DFT results

PET-OMat-S (machine-learned potential) predicts that orthorhombic ordered Mg0.5Zn0.5O in Pmn21, orthorhombic has an energy relative to the Cm ordering of 0.913 meV per atom. EAM (force field) gives CoCu in C2/m (R-3m order) an energy relative to the Cm ordering of 2.882 meV per atom. LDA gives triclinic tantalum vanadium molybdenum oxide TaVMoO8 in P1, triclinic (P1 atomic arrangement with 80% mixed pairs) (remark: doubtful: it includes the strain energy of another functional's geometry) an energy relative to the Cm ordering of 3.721 meV per atom. r2SCAN gives triclinic SnGeSb2Te5 in P1, triclinic (P1 atomic arrangement with 56% mixed pairs) (remark: doubtful: it includes the strain energy of another functional's geometry) an energy relative to the Cm ordering of -2.111 meV per atom.